DFT (r2SCAN) run on RuNiSi4 in P4/mmm, (101) surface, 15.9 Å film (remark: doubtful: the cells may differ in a second way, such as a distortion that only some of them made, so their differences needn't come from the stated change) finished: density of states within about 0.2 eV of the Fermi level = 0.281 states/eV per atom
DFT (PBEsol) run on monoclinic AlNbO4 in C2/m finished: bulk modulus = 185 GPa
PET-OMAD-S (machine-learned potential) run on PdTiSi2 in Pmc21, No. 26 finished: shear modulus (Hill average) = 45.94 GPa, Young's modulus (Hill average) = 124.7 GPa, Poisson's ratio (Hill average) = 0.357, longitudinal speed of sound in a polycrystal = 5.855 km/s, transverse speed of sound in a polycrystal = 2.758 km/s, elastic Debye temperature = 379.2 K
DFT (r2SCAN) run on Sn2GeSSe5 in Cm, sheet, 2 layers (remark: doubtful) finished: electron affinity = 5.56 eV
DFT (PBE) run on AuPt in P4/mmm, No. 123 finished: Drude plasma energy (mean over directions) = 6.982 eV, Drude plasma energy (in the basal plane) = 7.163 eV, Drude plasma energy (along c) = 6.607 eV, resistivity times mean free path, ρλ (mean over directions) = 7.355 10⁻¹⁶ Ω m², resistivity times mean free path, ρλ (in the basal plane) = 6.862 10⁻¹⁶ Ω m², resistivity times mean free path, ρλ (along c) = 8.590 10⁻¹⁶ Ω m²
GFN1-xTB (tight binding) run on Al2Ga2P3As in Cm finished: energy of mixing from Ga4P3As and Al4P3As in the Cm structure = -41.63 meV/atom
DFT (PBE) run on TiTaAl4 in Imma, neutral Ti vacancy, 24-atom cell, from the pure elements (remark: doubtful: it includes the strain energy of another functional's geometry) finished: formation energy = 1.69 eV
DFT (PBE) run on Sc5InN6 in P2/m, neutral N vacancy (site 3 of 4), 24-atom cell finished: calculated widest gap near the Fermi level = 0.447 eV, calculated gap between filled and empty levels = 0.000 eV